Simulation summary

With r²SCAN, we obtain for an O vacancy with added N near the interface of monoclinic HfO2(001) on amorphous SiO2 (2.5 Å into the monoclinic HfO2 from interface 1) (remark: one site in one model; shallow levels aren't counted; includes a wider rearrangement of the stack) a stable charge with the Fermi level at the VBM of monoclinic HfO2 of 4 e and a stable charge with the Fermi level at the CBM of monoclinic HfO2 of -1 e.